First-principles data

With r2SCAN meta-GGA, we obtain for VMnNi$_6$ (P4/mmm) an enthalpy of formation of -0.20 eV per atom.

Calculations on C18H13N3 (P-1) with r2SCAN+rVV10 yield an effective mass of electrons at an angle of 13° to the crystallographic b axis of 4.2 m₀, a m$_e$* (4° from [10$\bar{1}$]) of 8.8 m₀ and a m$_e$* (23° from [101]) of 40 m₀.

Calculations on C$_{12}$H$_{14}$CoN$_4$O$_6$ (P$\bar{1}$) with r2SCAN+rVV10 yield an absolute difference between majority- and minority-spin VBM energies of 0.17 eV and an opposite-spin CBM relative to the overall CBM of 0.01 eV.

With r2SCAN+U, we obtain for majindeite (Mg$_2$Mo$_3$O$_8$) an average QTAIM atomic volume of Mg of 4.9 Å³, an average QTAIM atomic volume of Mo of 9.9 Å³ and an average QTAIM atomic volume of O of 12.9 Å³.

With r2SCAN meta-GGA, we obtain for Mg2CoH5 (I4mm) a first-neighbor distance r(Co–H) of 1.51 Å and a first-neighbor distance r(Mg–H) of 2.20 Å.

With r2SCAN meta-GGA, we obtain for InNb$_3$(PO$_4$)$_6$ (R3) a bulk modulus B of 58 GPa.

With r2SCAN meta-GGA, we obtain for TiPdAg (P4/nmm) an enthalpy of formation of -0.35 eV per atom.

Calculations on CsPbInF$_6$ (Imma) with HSE06 hybrid DFT yield a calculated energy gap of 5.07 eV.

With r2SCAN shifted to the HSE06 gap, we obtain for TbHS (P$\bar{6}$m2) a refractive index extrapolated to infinite wavelength of 2.61, a high-frequency relative permittivity of 6.80, a real part of the complex refractive index at 589 nm of 2.76, an optical anisotropy Δn in the long-wavelength limit of 0.037, a birefringence (λ = 589 nm) of 0.066 and a direct absorption onset at α = 1 μm⁻¹ of 3.04 eV.

Calculations on VNi$_9$Si$_2$ (P4/mmm) with r2SCAN meta-GGA yield a bulk modulus (K) of 239 GPa.

Calculations on Sr$_2$Rh$_4$CuSn$_3$ (P$\bar{4}$m2) with r2SCAN meta-GGA yield a plasma energy of 3.30 eV, a v$_F$,rms of 4.66 ×10⁵ m/s, a ρλ of 21.6 ×10⁻¹⁶ Ω m², a smallest principal plasma frequency of 2.58 eV, a maximum Drude plasma frequency of 3.60 eV and a ρλ along the most favorable axis of 18.3 ×10⁻¹⁶ Ω m².

Calculations on Cs$_3$Sr(AsO$_4$)$_2$ (C2/m) with r2SCAN meta-GGA yield an effective density of states in the valence band at 300 K of 3.6e+20 cm⁻³, an energy offset ΔE to the next same-spin valence band of 0.00 eV and a separation of the valence-band edges of the two spin channels of 0.12 eV.